crystal  symmetry  system  method  remark  Θ<sub>D</sub> (elastic) [K]
orthorhombic La<sub>2</sub>AlSi (lanthanum aluminum silicide)  Amm2  -  optB88-vdW  -  289.6
orthorhombic PdCu<sub>2</sub>Si (palladium copper silicide)  Amm2  -  PET-OMat-S (machine-learned potential)  -  340.4
orthorhombic FePdNi intermetallic  Cmcm  -  PET-OMat-S (machine-learned potential)  -  424.6
tetragonal Pd<sub>2</sub>AuSn intermetallic  P4/mmm  -  PBEsol  -  220.7
orthorhombic YCo<sub>2</sub>B<sub>2</sub> (yttrium cobalt boride)  Fddd  -  PBEsol  -  447.1
tetragonal Mg<sub>2</sub>SnTe<sub>4</sub> (magnesium tin telluride)  I-42m  -  r²SCAN  -  155.3
monoclinic Pd<sub>2</sub>In intermetallic  C2/m  -  PBEsol  -  289.3
B1 plutonium monoantimonide  -  -  PBEsol  -  193.9
TiPtSi  P63mc  -  PET-OMat-S (machine-learned potential)  -  335.5
tetragonal HgZn<sub>4</sub>S<sub>3</sub>Se<sub>2</sub>  I-4m2  -  PBEsol  -  266.9
tetragonal vanadium monosulfide  I4<sub>1</sub>md  -  r²SCAN  -  664.0
tetragonal VRh<sub>2</sub> intermetallic  I4/mmm  on the lattice of CrRh2  PBEsol  -  477.0
triclinic C<sub>6</sub>H<sub>28</sub>N<sub>6</sub>S<sub>6</sub>Ge<sub>2</sub>  P-1  -  r²SCAN  -  302.4
FePt6Ni  P4/mmm  -  EAM (force field)  -  278.2
rhombohedral LuInSe<sub>2</sub> (lutetium indium selenide)  R-3m  -  r²SCAN  -  208.5
orthorhombic Pd<sub>2</sub>CuSb (palladium copper antimonide)  Immm  -  PET-OMat-S (machine-learned potential)  doubtful  209.8
orthorhombic ZrPtSb (zirconium platinum antimonide)  Pnma  -  r²SCAN  doubtful: it relaxed to a cell whose proportions differ from the given one's by over 8%  203.6
CdAuF5  P-1  -  HSE06  -  185.4
orthorhombic VCr<sub>2</sub>MgB<sub>4</sub> (vanadium chromium magnesium boride)  Pmmm  -  PBEsol  -  915.5
rhombohedral Be<sub>2</sub>Zn<sub>2</sub>STe<sub>3</sub>  R3m  -  r²SCAN  -  304.5
monoclinic ordered Hf<sub>0.75</sub>Ti<sub>0.25</sub>P  P2/c  -  MACE-MPA-0 (machine-learned potential)  -  385.8
orthorhombic YCoAl<sub>2</sub> intermetallic  Cmcm  -  PBEsol  -  403.9
rhombohedral MgSc<sub>2</sub>HfO<sub>6</sub> (magnesium scandium hafnium oxide)  R-3  -  r²SCAN  -  550.0
monoclinic PtCu<sub>5</sub> intermetallic  P2/m  -  vdW-DF2  -  262.0